Formula	Case	Method	Remark	Result
gaseous Ru(CO)2(PH3)	name: dicarbonyl(phosphine)ruthenium	PBE0-D3(BJ)//ωB97X-D3(BJ)	-	electronic energy of the triplet relative to the singlet 0.31 eV
an O vacancy with added F near the interface of amorphous HfO2 on amorphous InGaZnO4	1.0 Å into the amorphous InGaZnO4 from interface 1	HISS	one site in one model; a metastable level in HSE06; the glass itself may hold the carrier; includes a wider rearrangement of the stack; the same calculation in HSE06 missed its lab check	transition level above valence band of amorphous InGaZnO4 (0/-1) 3.33 eV
wurtzite Al₀.₈₆Sc₀.₁₄N(0001) capacitor with Ru(0001) electrodes under short-circuit boundary conditions	8 cation planes thick, ordered alloy with zigzag chains of the rarer cation, hcp Ru strained to fit the film, abrupt single-domain model, planes counted from the interface that the polarization points away from	r2SCAN+rVV10	not checked against measurements	out-of-plane polar cation-anion offset in cation plane 1 0.55 Å; out-of-plane polar cation-anion offset in cation plane 2 0.56 Å; out-of-plane polar cation-anion offset in cation plane 3 0.56 Å; out-of-plane polar cation-anion offset in cation plane 4 0.56 Å; out-of-plane polar cation-anion offset in cation plane 5 0.56 Å; out-of-plane polar cation-anion offset in cation plane 6 0.56 Å
gas-phase dissociative ionization e⁻ + SeH(NEtMe) → Se(NEtMe)⁺ + H + 2 e⁻	-	B2GP-PLYP-D3(BJ)//ωB97X-D3(BJ)	not checked against measurements	thermochemical threshold energy at 0 K 10.13 eV
amorphous-phase InGaZnO₄	O atom (bonded to 4 In; 3.27 Å from the defect) at an O vacancy holding one H (charge +1; as H on metal; the missing O was bonded to 1 In, 1 Ga and 2 Zn; nearest metals Ga at 1.9 Å, In at 2.3 Å, Zn at 2.6 Å, Zn at 3.1 Å and In at 3.6 Å)	HSE06 on r2SCAN geometries	such values missed their lab check; a learned potential made the glass; includes a lasting rearrangement of the glass	quadrupole coupling C_Q of ¹⁷O -2.40 MHz
gaseous GaMe2(OCH2CF3)	-	PBE0-D3(BJ)	-	dipole moment 3.02 D; HOMO energy -7.94 eV; calculated HOMO-LUMO gap 7.35 eV; zero-point energy 312.9 kJ/mol; standard entropy at 298 K 461 J/(mol K); harmonic wavenumber of the strongest infrared band 1179 cm-1
amorphous In-Ga-Zn-O (In:Ga:Zn = 5:1:3)	O atom (bonded to 1 In and 3 Zn; 3.41 Å from the defect) at an O vacancy (charge 0; the missing O was bonded to 1 Ga and 2 Zn; nearest metals Ga at 1.6 Å, Zn at 1.7 Å, Zn at 1.7 Å, Zn at 3.0 Å and Zn at 3.2 Å)	DFT (r2SCAN)	not checked against measurements; a learned potential made the glass; with the core hole its sign may differ	initial-state O 1s binding-energy shift (relative to its element's mean in the defect-free film) -0.24 eV; initial-state O 1s binding-energy shift (relative to the same atom without the defect) -0.07 eV
Al(C₂H₅)F₂* → Al(C₂H₅)F* + F* step on the Al-terminated γ-TiAl(110) slab	-	harmonic transition-state theory on RPBE//rev-vdW-DF2	-	log10 of the forward rate constant in s⁻¹ (200 °C) 7.1; log10 of the forward rate constant in s⁻¹ (300 °C) 8.2; log10 of the forward rate constant in s⁻¹ (400 °C) 8.9; log10 of the backward rate constant in s⁻¹ (300 °C, per site at unit coverages) 11.6; log10 of the reaction probability per collision from the gas (300 °C) -0.1
dissociative ionization of gaseous Au(NH₃) to Au + NH₃⁺ + 2 e⁻ by electron impact	-	r2SCAN-D4//ωB97X-D3(BJ)	not checked against measurements	thermochemical threshold energy at 0 K 10.66 eV
amorphous In-Ga-Zn oxide (In:Ga:Zn = 3:1:1)	Ga atom (bonded to 4 O; 3.12 Å from the defect) at interstitial H (charge +1; as a hydroxyl; nearest metals In at 2.6 Å, In at 2.7 Å, In at 2.8 Å, Ga at 2.8 Å and In at 3.0 Å)	HSE06 on r2SCAN geometries	such values missed their lab check; a learned potential made the glass	quadrupole coupling C_Q of ⁷¹Ga 11.1 MHz
Langmuir–Hinshelwood step H₂* + O* → OH* + H* on the (101̄5) surface of Ru precovered with 8.9 O per nm²	1.35 nm² cell	r2SCAN+rVV10//rev-vdW-DF2	not checked against measurements; the layer rearranges into a higher form than its reference, and a lower one may exist; the search may have missed a lower arrangement of the layer	reaction energy (each species adsorbed separately) -0.86 eV
Ti-alloyed polar Pca2₁ HfO₂ with Ti on 18.8% of cation sites	stress-free, one quasi-random Hf26Ti6O64 cell, single domain, axis 1 the long one and 3 along the polarization as counted from fluorite	r2SCAN+rVV10	functionals disagree widely	clamped-ion piezoelectric constant e33 0.66 C/m²; internal-strain part of the piezoelectric constant e33 -2.68 C/m²